Within HSE06, a vacancy of Ga in wurtzite GaN (space group P63mc) (charge 0, spin 3/2, about C3v symmetry, nucleus: Ga with 4 N at 1.94 to 1.96 Å, 4.93 Å from the atom with the most spin) (remark: the isotropic part lacks core polarization) is found to have an A_iso(⁶⁹Ga) of -2.89 MHz and an axial hyperfine coupling constant b of ⁶⁹Ga (with A∥ = a + 2b) of -0.05 MHz.